First-principles data

According to DD-RSH-CAM, an interstitial Au atom in rock-salt PbSe (#225) has a distance from the Au atom to its nearest neighbour, Se (charge +1) of 2.43 Å.